| Compound | Case | Functional | Shortest Ru–Cl bond length (central atom to ligand) [angstrom] | Longest centre–ligand distance r<sub>max</sub>(Ru–Cl) [angstrom] | Distance between Ru and O [angstrom] | Minimum Cl-Ru-Cl angle [degrees] | Largest Cl–Ru–Cl bond angle [degrees] | Smallest angle subtended at ruthenium by its chlorine and oxygen neighbours [degrees] |
|---|---|---|---|---|---|---|---|---|
| gaseous RuCl3(OH) | name: trichloro(hydroxo)ruthenium | ωB97X-D3(BJ) | 2.166 | 2.215 | 1.804 | 99 | 119 | 95 |